DFT results

Cd₃Se₂Te (space group P3m1, no. 156) was studied in HSE06, where its calculated band gap equals 0.96 eV.
In experiments on SiO2 (quartz, P3121), the band gap is 9.0 eV (approximate). Within LDA, pyrite-type silica is found to have a calculated band gap of 4.61 eV.
BaPbO₃ (barium metaplumbate) (space group C2/m, no. 12) was studied in PBEsol, where its calculated band gap equals 1.04 eV.
FrAgS (space group Cmcm, no. 63) was studied in DD-r2SCANH, where its calculated band gap equals 3.61 eV.